Calculated properties

## Mg2Cd3Se2Te3 [Imm2]
PET-MAD-S 1.6+D3(BJ) (machine-learned potential) results
remark: without LO-TO splitting
highest-frequency Γ mode without LO–TO splitting: 303 cm^-1

## Mg4CuIn [#15]
MACE-MPA-0 (machine-learned potential) results
remark: without LO-TO splitting
highest-frequency Γ mode without LO–TO splitting: 252 cm^-1

## VCdI4 [C2/m]
MACE-MPA-0+D3(BJ) (machine-learned potential) results
remark: without LO-TO splitting
highest-frequency Γ mode without LO–TO splitting: 209 cm^-1

## WCo4Al [#164]
DFT-PBEsol results
remark: without LO-TO splitting
highest-frequency Γ mode without LO–TO splitting: 426 cm^-1

## NbVC [#12]
DFT-PBEsol results
remark: without LO-TO splitting
highest-frequency Γ mode without LO–TO splitting: 719 cm^-1

## PbNbF6 [Fm-3m]
DFT-PBEsol results
remark: without LO-TO splitting
highest-frequency Γ mode without LO–TO splitting: 579 cm^-1

## FeCo4Pt [#191]
DFT-r2SCAN results
remark: without LO-TO splitting
highest-frequency Γ mode without LO–TO splitting: 288 cm^-1

## La3Rh2In3 [P-62m]
DFT-PBEsol results
remark: without LO-TO splitting
highest-frequency Γ mode without LO–TO splitting: 150 cm^-1

## Pd5CuIn4 [P4/mmm]
PET-MAD-S 1.6 (machine-learned potential) results
remark: without LO-TO splitting
highest-frequency Γ mode without LO–TO splitting: 179 cm^-1

## Hf2Mo2C3 [C2/m]
DFT-PBEsol results
remark: without LO-TO splitting
highest-frequency Γ mode without LO–TO splitting: 725 cm^-1

## LaRuIrGa2 [I-4m2]
MACE-MPA-0 (machine-learned potential) results
remark: without LO-TO splitting
highest-frequency Γ mode without LO–TO splitting: 225 cm^-1

## CaMgAuAl [#12]
MACE-MPA-0 (machine-learned potential) results
remark: without LO-TO splitting
highest-frequency Γ mode without LO–TO splitting: 244 cm^-1

## Ag2CdSiS4 [I-42m]
DFT-PBEsol results
remark: without LO-TO splitting
highest-frequency Γ mode without LO–TO splitting: 497 cm^-1

## SrNi2Si2 [#139]
MACE-MPA-0 (machine-learned potential) results
remark: without LO-TO splitting
highest-frequency Γ mode without LO–TO splitting: 290 cm^-1

## VMo [#227]
DFT-PBEsol results
remark: without LO-TO splitting
highest-frequency Γ mode without LO–TO splitting: 300 cm^-1

## In5PAs3Sb [#44]
PET-OMat-S (machine-learned potential) results
remark: without LO-TO splitting
highest-frequency Γ mode without LO–TO splitting: 277 cm^-1

## Cr5Al [P4/mmm]
DFT-PBEsol results
remark: doubtful; without LO-TO splitting
highest-frequency Γ mode without LO–TO splitting: 362 cm^-1

## Rh5Ni4 [#139]
DFT-PBEsol results
remark: without LO-TO splitting
highest-frequency Γ mode without LO–TO splitting: 250 cm^-1

## Pd2PtSn2 [#36]
PET-OMat-S (machine-learned potential) results
remark: without LO-TO splitting
highest-frequency Γ mode without LO–TO splitting: 181 cm^-1

## LaCuCoP2 [#119]
MACE-MPA-0 (machine-learned potential) results
remark: doubtful: it relaxed to a cell whose proportions differ from the given one's by over 8%; without LO-TO splitting
highest-frequency Γ mode without LO–TO splitting: 283 cm^-1

## Mg4Rh2PtAu [R-3m]
MACE-MPA-0 (machine-learned potential) results
remark: without LO-TO splitting
highest-frequency Γ mode without LO–TO splitting: 284 cm^-1

## La6NbO12 [R-3]
MACE-MPA-0 (machine-learned potential) results
remark: without LO-TO splitting
highest-frequency Γ mode without LO–TO splitting: 657 cm^-1

## Ag3Zn3In [P63/m]
DFT-PBEsol results
remark: without LO-TO splitting
highest-frequency Γ mode without LO–TO splitting: 174 cm^-1

## Pt2PdSi4 [#166]
DFT-PBEsol results
remark: without LO-TO splitting
highest-frequency Γ mode without LO–TO splitting: 357 cm^-1

## KNaZnSe2 [#15]
DFT-PBEsol results
remark: without LO-TO splitting
highest-frequency Γ mode without LO–TO splitting: 234 cm^-1

## Y3CuO6 [#2]
DFT-PBEsol results
remark: without LO-TO splitting
highest-frequency Γ mode without LO–TO splitting: 632 cm^-1

## Zr5Zn4Ga [#123]
DFT-PBEsol results
remark: without LO-TO splitting
highest-frequency Γ mode without LO–TO splitting: 213 cm^-1

## HfVSe4 [#11]
rVV10 results
remark: without LO-TO splitting
highest-frequency Γ mode without LO–TO splitting: 279 cm^-1

## KIrS2 [P-3m1]
PET-MAD-S 1.6 (machine-learned potential) results
remark: without LO-TO splitting
highest-frequency Γ mode without LO–TO splitting: 319 cm^-1

## Ni2SeS3 [#164]
rVV10 results
remark: without LO-TO splitting
highest-frequency Γ mode without LO–TO splitting: 333 cm^-1

## NaTl2AlF6 [#225]
DFT-PBEsol results
remark: without LO-TO splitting
highest-frequency Γ mode without LO–TO splitting: 542 cm^-1

## Ti3N [R-3c]
PET-MAD-S 1.6 (machine-learned potential) results
remark: without LO-TO splitting
highest-frequency Γ mode without LO–TO splitting: 555 cm^-1